r²SCAN+rVV10 predicts that the (100) surface of Cs2SrP2O7 [C2/c] (remark: perhaps lowered by a distortion) has a surface energy γ of 0.75 J m⁻².

r²SCAN+U predicts that the (10-2) surface plane of B2MgMnO5 [P-1] has a surface energy γ of 0.51 J m⁻².

r2SCAN gives the (201) surface plane of As3Cd2PSn2 [C2] a surface energy γ of 0.63 J m⁻².

r2SCAN gives the (110) surface plane of AsCdP [Pna21] a surface energy γ of 0.49 J m⁻².